First-principles data

formula  space group  case  method  ΔE<sub>f</sub> [eV]
MgNbRuAl  F-43m  neutral antisite Ru on the Al sublattice, 32-atom simulation cell, with respect to the elemental phases  MACE-MPA-0 (machine-learned potential)  2.1
Cd<sub>8</sub>S<sub>3</sub>Se<sub>5</sub>  P3m1  neutral S monovacancy (site 3 of 3), 48-atom simulation cell, with respect to the elemental phases  r2SCAN meta-GGA  3.2
Ti<sub>3</sub>WAl<sub>2</sub>  P4/mmm  neutral He interstitial, 24-atom simulation cell, with respect to the elemental phases  r2SCAN+D3(BJ)-ATM  3.6
Nb<sub>6</sub>FeAs<sub>2</sub>  P31m  neutral Nb monovacancy (12-fold site), 27-atom simulation cell, with respect to the elemental phases  MACE-MPA-0 (machine-learned potential)  1.7